Simulation summary

r²SCAN gives La$_{3}$N$_{5}$W (No. 140) a first-order pressure coefficient of the electronic gap of -18.8 meV/GPa, a calculated slope of E$_{g}$ versus the natural logarithm of volume of 2.38 eV, a calculated logarithmic volume derivative of the minimum direct bandgap of 2.52 eV and a bulk modulus B of 127 GPa. r²SCAN gives BaC$_{2}$CsO$_{6}$ (No. 15) a volume per atom of 18 Å³/atom. r²SCAN gives Cu$_{2}$LaRh$_{3}$ (No. 191) an average interband ε₂ between 800 and 2500 nm of 58. HSE06 predicts that C$_{13}$H$_{20}$N$_{2}$O$_{5}$ (No. 15) has a calculated energy band gap of 4.4 eV. r2SCAN+U shifted to the HSE06 gap gives Al$_{19}$CrO$_{30}$ (No. 1) a n (λ = 589 nm, E at 31° to b) of 1.72, a principal refractive index at 589 nm (12° from a) of 1.73 and a 589 nm refractive index for polarization 17° off the c-axis of 1.73. r²SCAN predicts that InRu$_{5}$Zr$_{4}$ (No. 123) has a Zr 4d partial density of states at the Fermi level per eV per Zr atom of 0.15, a Ru 4d partial density of states at the Fermi level per eV per Ru atom of 0.19, an In 5s partial density of states at the Fermi level per eV per In atom of 0.005 and an In 5p partial density of states at the Fermi level per eV per In atom of 0.16. r²SCAN gives MoRh$_{2}$Zr$_{3}$ (No. 164) a Zr 4d partial density of states at the Fermi level per eV per Zr atom of 0.47, a Mo 4d partial density of states at the Fermi level per eV per Mo atom of 0.42 and a Rh 4d partial density of states at the Fermi level per eV per Rh atom of 0.57. r²SCAN predicts that AmINa$_{2}$O$_{6}$ (No. 148) has an electron band mass of 4.90 mₑ. r²SCAN gives Ge$_{2}$O$_{7}$Ra$_{2}$Zn (No. 113) a minimum germanium–oxygen bond distance d$_{min}$ of 1.72 angstrom, a minimum zinc–oxygen bond distance d$_{min}$ of 1.98 angstrom and a minimum radium–oxygen bond distance d$_{min}$ of 2.72 angstrom. r²SCAN predicts that Ir$_{2}$Sn$_{2}$Sr (No. 129) has an imaginary part of the interband dielectric function at 3 eV of 8.2 and an imaginary part of the interband dielectric function at 5 eV of 5.8. r2SCAN+rVV10 predicts that AgBr$_{5}$MgTl$_{2}$ (No. 36) has a minimum silver–bromine bond distance d$_{min}$ of 2.57 angstrom, a minimum magnesium–bromine bond distance d$_{min}$ of 2.70 angstrom and a minimum thallium–bromine bond distance d$_{min}$ of 3.19 angstrom. r²SCAN gives Fe3Sn (Pm-3m) a J$_{s}$ of 1.65 T and a spin polarization at the Fermi level of -14 %. As measured, Fe3Sn (P63/mmc) has a saturation magnetisation of 1.48 T (300 K).